According to DFT-PBE, alpha-cristobalite SiO2 [P41212] has a relative energy E_rel (reference: P6422 structure) of -9.91 meV atom⁻¹.

At the HSE06@PBE level, Cs2PbSe3 [C2/m] (at 1.5 GPa) shows a theoretical direct gap E_g,dir of 0.994 eV.

At the DFT-PBE level, delta-AuSn [#194] ((112̄0) in-plane biaxial strain of -4.5%) shows a DOS near E_F (about ±0.2 eV) of 0.362 states/eV per atom.

At the PET-OMAD-S (machine-learned potential) level, Li₂Au [#160] shows a formation energy per atom of -0.25 eV atom⁻¹.